Simulation summary

Cd2AsCl (space group R3m), (0001) biaxial strain, ε = +1.6% by DFT-PBEsol (remark: without LO-TO splitting) => highest Γ-point phonon frequency 200 1/cm
SnSi5C6 (space group P3m1), -1% [1-100] uniaxial strain by MACE-MPA-0 (machine-learned potential) => V/N 11.4 Å^3/atom
Fe4Co3Pt (space group P4/mmm) by DFT (LDA) => electronic DOS in a window of about ±0.2 eV centered on the Fermi energy 0.852 states/eV per atom, spin polarisation of the electronic states near the Fermi level -54.83 %, maximum spin magnetic moment on a single atom 2.679 μB
SrZrO3 (space group P6_3/mmc) by DFT-PBEsol => calculated direct gap Eg,dir 3.359 eV
Sb2Ga2P3As (space group Pm) by DFT (r2SCAN) => V/N 27.4 Å^3/atom
Cd2LiGe (space group F-43m), at p = 1.5 GPa by DFT-PBEsol => V/N 18.4 Å^3/atom
Cr2CN (space group P4/mmm), at 8 GPa by DFT-PBEsol => net spin moment 0.66 μB/atom
Ga2Al3P2As3 (space group R3m) by DFT-PBEsol => lowest zone-centre optic mode frequency (negative when imaginary) 49.24 1/cm